amorphous Al2O3 with 7.2 OH per nm², reaction O-H* + MoO2Cl2 → O-MoO2Cl* + HCl at a full inhibitor layer of HCOOH (bound by HCOOH + OH* → CHO2* + H2O; 4.5 per nm²), 1.11 nm² cell, gas at 10 Pa / transition-state theory on rev-vdW-DF2//r2SCAN+rVV10 (remark: not checked against measurements; an unconfirmed saddle; one patch of a glass that a learned potential made; the slab has a lower form; with estimated vibrations) / log10 of net reaction events per site per second at 250 °C, disregarding competing reactions: -10.2 / log10 of net reaction events per site per second at 400 °C, disregarding competing reactions: -8.1 / log10 of net reaction events per site per second at 550 °C, disregarding competing reactions: -6.7
methylated amorphous SiO2 (a model of SiOCH), with 2.8 Si-CH3 and 1.4 OH per nm², carrying the product of O-H* + Ru(PhEt)(Et-chd) → O-Ru(PhEt)(Et-chd·H)*, reaction Ru(PhEt)(Et-chd·H)* + H2 → RuH(PhEt)* + Et-chd·H2, A = 1.45 nm², P = 10 Pa / transition-state theory on ωB97M-V//r2SCAN+rVV10 (remark: not checked against measurements; a higher saddle may lie on the way; a lower path may exist; an unconfirmed saddle; its electronic state is in doubt; one patch of a glass that a learned potential made; the slab may have a lower form; with estimated vibrations) / log10 of net reaction events per site per second at 150 °C, disregarding competing reactions: -14.2 / log10 of net reaction events per site per second at 250 °C, disregarding competing reactions: -11.0 / log10 of net reaction events per site per second at 350 °C, disregarding competing reactions: -8.7 / log10 of net reaction events per site per second at 450 °C, disregarding competing reactions: -7.1
clean (110) facet of W, reaction [C5H7O2]* + Mo(NMe2)4 → NMe2* + [C5H7O2]Mo(NMe2)3* (Mo(NMe2)4 = tetrakis(dimethylamido)molybdenum) at a full inhibitor layer of acetylacetone (enol) (bound by Hacac → C5H7O2* + ½ H2; 2.7 per nm²), less one molecule per cell,, A = 1.48 nm², P = 10 Pa / transition-state theory on rev-vdW-DF2//r2SCAN+rVV10 (remark: not checked against measurements; from a constrained structure, not a true saddle; its electronic state is in doubt; with estimated vibrations) / log10 of net reaction events per site per second at 150 °C, disregarding competing reactions: -25.7 / log10 of net reaction events per site per second at 250 °C, disregarding competing reactions: -22.0 / log10 of net reaction events per site per second at 350 °C, disregarding competing reactions: -19.4
a-Si$_{3}$N$_{4}$ slab terminated by NH$_{2}$ (4.3 nm⁻²) and NH (4.3 nm⁻²), reaction N-H* + Si2Cl6 → N-Si(SiCl3)Cl2* + HCl, A = 1.16 nm², P = 10 Pa / transition-state theory on ωB97M-V//r2SCAN+rVV10 (remark: r2SCAN+rVV10 missed its lab check on sticking probabilities; includes a surface proton's move; its edge-sharing tetrahedra may be unusually reactive; one patch of a glass that a learned potential made; the adsorbed by-product has given its proton to another atom; the slab has a lower form) / log10 of net reaction events per site per second at 150 °C, disregarding competing reactions: 3.5 / log10 of net reaction events per site per second at 250 °C, disregarding competing reactions: 2.6 / log10 of net reaction events per site per second at 350 °C, disregarding competing reactions: 1.8 / log10 of net reaction events per site per second at 450 °C, disregarding competing reactions: 1.2
clean (0001) facet of Ru, reaction RuO4 → RuO3* + O* at a full inhibitor layer of benzenethiol (bound by PhSH → C6H5* + S* + ½ H2; 1.9 per nm²), less one molecule per cell,, A = 1.57 nm², P = 10 Pa / transition-state theory on optB88-vdW//r2SCAN+rVV10 (remark: not checked against measurements; a higher saddle may lie on the way; a structure isn't fully relaxed; from a constrained structure, not a true saddle; its electronic state is in doubt; with estimated vibrations) / log10 of net reaction events per site per second at 150 °C, disregarding competing reactions: 4.3
bare Mo(110), reaction Mo(CO)6 → Mo(CO)5* + CO* at a full inhibitor layer of 1,3-dimethylimidazol-2-ylidene (bound by IMe → C5H7N2* + ½ H2; 2.6 per nm²), 1.54 nm² cell, gas at 10 Pa / transition-state theory on rev-vdW-DF2//r2SCAN+rVV10 (remark: not checked against measurements; an unconfirmed saddle; the inhibitors move aside, over an unknown barrier; with estimated vibrations) / log10 of net reaction events per site per second at 150 °C, disregarding competing reactions: -16.6 / log10 of net reaction events per site per second at 250 °C, disregarding competing reactions: -14.1 / log10 of net reaction events per site per second at 350 °C, disregarding competing reactions: -12.4
amorphous HfO2 with 6.7 OH per nm², reaction O-H* + Ru(EtCp)2 → O-Ru(EtCp)* + EtCpH (Ru(EtCp)2 = bis(ethylcyclopentadienyl)ruthenium) at a full inhibitor layer of ethanol (bound by EtOH + OH* → C2H5O* + H2O; 5.9 per nm²), 1.19 nm² cell, gas at 10 Pa / transition-state theory on ωB97M-V//r2SCAN+rVV10 (remark: not checked against measurements; from a constrained structure, not a true saddle; one patch of a glass that a learned potential made; the final products' energy is unknown; with estimated vibrations) / log10 of net reaction events per site per second at 150 °C, disregarding competing reactions: -75.3 / log10 of net reaction events per site per second at 250 °C, disregarding competing reactions: -61.2 / log10 of net reaction events per site per second at 350 °C, disregarding competing reactions: -51.7